Computed values

alpha-Al<sub>2</sub>O<sub>3</sub> [R-3c, no. 167], ruthenium dopant on an aluminum site, charge +1, spin 1, about C1 symmetry, nucleus: O with 3 Al at 1.85 to 2.00 Å and 1 Ru at 1.96 Å, 1.96 Å from the atom with the most spin / DD-PBE0 on HSE06 geometries / ¹⁷O A<sub>iso</sub> -3.79 MHz / A<sub>dip</sub>(¹⁷O) (A∥ = A<sub>iso</sub> + 2A_dip) -6.13 MHz / ¹⁷O NQCC -3.79 MHz / spin-up minus spin-down electron count in the atom's Voronoi cell 0.060 electrons
bixbyite Y<sub>2</sub>O<sub>3</sub>, calcium dopant on an yttrium site adjacent to a hafnium dopant on an yttrium site, charge -1, spin 1/2, on the Y site with 6 O at a mean 2.28 Å and the Y site with 6 O at a mean 2.28 Å, about C1 symmetry, nucleus: O with 4 Y at 2.21 to 2.28 Å, 4.16 Å from the atom with the most spin / hybrid DFT (HSE06) / ¹⁷O A<sub>iso</sub> -14.3 MHz / A<sub>dip</sub>(¹⁷O) (A∥ = A<sub>iso</sub> + 2A_dip) -3.24 MHz / ¹⁷O NQCC -0.86 MHz / quadrupole asymmetry parameter 0.85 / spin-up minus spin-down electron count in the atom's Voronoi cell 0.063 electrons / site-projected net spin of s character (PAW sphere) 0.002 electrons